Computed values

[HSE06] ZrSiO4 (space group I41/amd), La on Zr's site next to interstitial H, charge -1, spin 1/2, about C1 symmetry, nucleus: Zr with 8 O at 2.15 to 2.36 Å, with the most spin (remark: hardly checked against measurements for such a metal; this charge is never the stable one; much of the isotropic part may be the PAW potential's error; the isotropic part is numerically unsure by about 3 MHz; the orbital term is left out, and may be large; the isotropic part lacks core polarization): isotropic ⁹¹Zr hyperfine coupling a = 161 MHz
[DD-PBE0 on HSE06 geometries] monoclinic ZrO2 (space group P21/c), C on O's site next to Nb on Zr's site, charge 0, spin 1/2, on the O site with 4 Zr at a mean 2.21 Å, about C1 symmetry, nucleus: Zr with 6 O at 2.04 to 2.29 Å and 1 C at 2.38 Å, 2.38 Å from the atom with the most spin (remark: hardly checked against measurements for such a metal; this charge is never the stable one; the isotropic part is numerically unsure by about 3 MHz; the isotropic part lacks core polarization): isotropic ⁹¹Zr hyperfine coupling a = -49.0 MHz
[DD-PBE0 on HSE06 geometries] HfZrO4 (space group Pc), F on O's site next to Sc on Hf's site, polar orthorhombic phase, Hf and Zr in alternate (001) planes, charge +1, spin 1/2, on the O site with 2 Hf and 1 Zr at a mean 2.11 Å, about C1 symmetry, nucleus: Zr with 7 O at 2.09 to 2.24 Å, 2.16 Å from the atom with the most spin (remark: a lower, rearranged state exists; the isotropic part is numerically unsure by about 3 MHz; the isotropic part lacks core polarization): isotropic ⁹¹Zr hyperfine coupling a = 11.9 MHz